Computed values

| Formula | Symmetry | Case | Theory | Result |
|---|---|---|---|---|
| TiVW | P4/nmm | (100) facet, film 7.7 angstroms in thickness | PBEsol | density of states within about 0.2 eV of the Fermi level 0.984 states/eV per atom |
| Ti₃Ru₈Al₅ | I4mm | - | optPBE-vdW | density of states within about 0.4 eV of the Fermi level 0.685 states/eV per atom |
| Ti4IrAu | P4/mmm | (110) surface, 4.3 Å film | HSEsol | work function 4.31 eV |
| SrRhGe₃ | I4mm | neutral Ge vacancy defect (v_Ge) (4-fold site), supercell size: 25 atoms | r2SCAN | mean outward shift of the defect site's first shell of neighbours 0.094 Å; largest shift of a host atom 0.123 Å |